Calculated properties

formula  symmetry  system  theory  remark  result
Cu  Fm-3m  As substituting for Cu, 1 in 27  DFT (PBEsol)  doubtful  mean density of states in a window of roughly ±0.4 eV centred on E_F 0.321 states/eV per atom
AgCo  No. 164  -  DFT (PBEsol)  -  mean density of states in a window of roughly ±0.4 eV centred on E_F 0.915 states/eV per atom; spin polarization near E_F -66.02 %; VRH shear modulus G 56.20 GPa; VRH Young's modulus 150.5 GPa; elastic constant C11 255.2 GPa; elastic constant C12 136.1 GPa
GaAlIn₆As₆P₂  No. 139  -  MS1  -  mean density of states in a window of roughly ±0.4 eV centred on E_F 0.464 states/eV per atom
Pd₄CaGe₂  No. 136  -  DFT (PBEsol)  -  mean density of states in a window of roughly ±0.4 eV centred on E_F 0.452 states/eV per atom; VRH shear modulus G 42.02 GPa; VRH Young's modulus 114.4 GPa; elastic constant C11 167.1 GPa; elastic constant C12 114.8 GPa; elastic constant C13 122.2 GPa
La₈As₃P₃N  No. 166  -  DFT (r2SCAN)  -  mean density of states in a window of roughly ±0.4 eV centred on E_F 0.546 states/eV per atom
Ba2CoTaO6  Fm-3m  W substituting for Ta, 1 in 4  DFT (r2SCAN)  -  mean density of states in a window of roughly ±0.4 eV centred on E_F 0.288 states/eV per atom; spin polarization near E_F -90.03 %; total spin magnetic moment of the cell 15 μB; highest spin magnetic moment among all atomic sites 3.042 μB
AlAu₂La₂  No. 127  -  hybrid DFT (HSE06)  -  mean density of states in a window of roughly ±0.4 eV centred on E_F 0.588 states/eV per atom
Al₂Ru₃Mo  No. 123  Ni on the Al site, 1 in every 8 substituted  DFT (PBEsol)  -  mean density of states in a window of roughly ±0.4 eV centred on E_F 0.737 states/eV per atom
MgLaY  I4mm  In substituting for Mg, 1 in 9  DFT (r2SCAN)  -  mean density of states in a window of roughly ±0.4 eV centred on E_F 1.176 states/eV per atom
Cr₅CuSe₈  No. 119  Zn on the Cr site (4-fold site), 1 in every 10 substituted  hybrid DFT (HSE06)  -  mean density of states in a window of roughly ±0.4 eV centred on E_F 0.205 states/eV per atom; spin polarization near E_F 57.61 %; total spin magnetic moment of the cell 26.06 μB; highest spin magnetic moment among all atomic sites 3.469 μB
Zn₄AuIr₂  No. 65  neutral Au vacancy, 28 atoms/cell  DFT (LDA)  -  mean density of states in a window of roughly ±0.4 eV centred on E_F 0.309 states/eV per atom
NbFeB4  P6/mmm  Ni substituting for Fe, 1 in 4  DFT (LDA)  -  mean density of states in a window of roughly ±0.4 eV centred on E_F 0.341 states/eV per atom
SnHfTe₄  No. 156  -  r2SCAN+rVV10  -  mean density of states in a window of roughly ±0.4 eV centred on E_F 0.274 states/eV per atom
Nb₂Ag₂SeS₅  No. 8  -  SG4  -  mean density of states in a window of roughly ±0.4 eV centred on E_F 0.126 states/eV per atom
CaPd6In6  Immm  Au substituting for Pd (site 2 of 2), 8.33% Au  hybrid DFT (HSE06)  -  mean density of states in a window of roughly ±0.4 eV centred on E_F 0.386 states/eV per atom
MoNb₄Ta₂C₇  No. 166  -  DFT (PBEsol)  -  mean density of states in a window of roughly ±0.4 eV centred on E_F 0.385 states/eV per atom